DFT results

formula  symmetry  system  theory  electron work function [eV]
(100) intermetallic NbRh surface  Pmma, #51  slab thickness = 6.8 Å  DFT-LDA  4.88
(110) intermetallic Sc₃NiZn₂ surface  P4/mmm, #123  slab thickness = 4.6 Å  HISS  3.56